Within transition-state theory on rev-vdW-DF2//r2SCAN+rVV10, the reaction HfCp(NMe2)3 → C11H22HfN3* + H* (by C-H scission; HfCp(NMe2)3 = (cyclopentadienyl)tris(dimethylamido)hafnium) at a full inhibitor layer of 2,2,6,6-tetramethyl-3,5-heptanedione (enol) (bound by Hthd → C11H19O2* + ½ H2; 1.9 per nm²) on Ru(0001) (clean surface) (surface cell area 1.57 nm², p = 10 Pa) (remark: not checked against measurements; with estimated vibrations) is found to have an activation energy of the reaction from the adsorbed state, from the local Arrhenius slope at 250 °C of 2.08 eV, a log10[k(250 °C)/s⁻¹] for the adsorbed precursor state reacting of -11.6 and a log10 of the reaction probability per impingement at T = 250 °C of -26.1.
The reaction Mo(CO)6 → Mo(CO)5* + CO at a full inhibitor layer of trimethoxy(phenyl)silane (bound by SiPh(OMe)3 + H* → SiC8H11O2* + CH4O; 2.1 per nm²), less one molecule per cell, on amorphous SiO$_2$ film surface with an areal OH density of 4.1/nm² (surface cell area 1.45 nm², p = 10 Pa) was studied in transition-state theory on rev-vdW-DF2//r2SCAN+rVV10 (remark: not checked against measurements; one patch of a glass that a learned potential made; the reference layer relaxed to a lower form; the slab has a lower form; with estimated vibrations), where its activation energy of the reaction from the adsorbed state, from the local Arrhenius slope at 250 °C equals 1.30 eV, its log10[k(250 °C)/s⁻¹] for the adsorbed precursor state reacting equals -0.3, its log10(k_−1/s⁻¹) for the reverse step at 250 °C equals 8.0 and its log10 of the reaction probability per impingement at T = 250 °C equals -11.4.
Within transition-state theory on HSE06-D3(BJ)//r2SCAN+rVV10, the reaction N-H* + HfCp(NMe2)3 → N-Hf(C5H5)(NMe2)2* + HNMe2 (HfCp(NMe2)3 = (cyclopentadienyl)tris(dimethylamido)hafnium) at a full inhibitor layer of acetic acid (bound by AcOH + NH2* → C2H3O2* + NH3; 4.3 per nm²) on amorphous Si$_3$N$_4$ with 4.3 NH$_2$ and 4.3 NH per 100 Å² of surface (surface cell area 1.16 nm², p = 10 Pa) (remark: not checked against measurements; from a constrained structure, not a true saddle; its edge-sharing tetrahedra may be unusually reactive; one patch of a glass that a learned potential made; the slab has a lower form; with estimated vibrations) is found to have an activation energy of the reaction from the adsorbed state, from the local Arrhenius slope at 250 °C of 2.17 eV, a log10[k(250 °C)/s⁻¹] for the adsorbed precursor state reacting of -9.9 and a log10 of the reaction probability per impingement at T = 250 °C of -23.8.
Within transition-state theory on r2SCAN+rVV10, the reaction SiMe3(NMe2) → C5H14NSi* + H* (by C-H scission; SiMe3(NMe2) = (dimethylamino)trimethylsilane) on bare Cu(110) (1.08 nm² cell, gas at 10 Pa) (remark: this method missed its lab check on sticking probabilities) is found to have an activation energy of the reaction from the adsorbed state, from the local Arrhenius slope at 250 °C of 0.85 eV, a log10 of the frequency factor for reaction of the adsorbed molecule in s⁻¹ at 250 °C of 12.0, a log10[k(250 °C)/s⁻¹] for the adsorbed precursor state reacting of 3.8, a log10(k_−1/s⁻¹) for the reverse step at 250 °C of 3.2 and a log10 of the reaction probability per impingement at T = 250 °C of -2.5.